First-principles data

Crystal; Symmetry; System; Theory; Volume [Å³/atom]
In₄P₃Sb; Amm2; +0.75% biaxial strain in the (100) plane; SOGGA; 27.5
Sn₁₁C; P3m1; -; optB88-vdW; 33.1
Zr4GeC2S; P-6m2; -; PBEsol; 15.6
Zn₂SSe; R3m; -; r2SCAN; 21.1
Ta₅Mo; P1̄; -; HSE06; 17.6
Zn₄Se₃S; P4̄3m; -; PBEsol; 21.6
SnPbGe₃Si₃; Pm; -; optB88-vdW; 26.1
CdAlSbSe; R3m; -; LDA; 27.5
Au₃Al; P4/mmm; -; HSE06; 16.9
LiH₂I; Pmmn; -; rVV10; 20.2
In₇N₃Sb₄; R3; at 6 GPa; PET-OMAD-S (machine-learned potential); 22.4
Mg3CuAg2; P4/mmm; -; MS-PBEl; 17.2
TaNbN₂; P31m; -; HSE06; 11.3
Y2O2Se; I4/mmm; -; PBEsol; 17.2
IrSnTe4; C2/m; +3% uniaxial strain along [001]; LDA; 27.1
Ga5PAs4; I-4m2; -; HISS; 21.9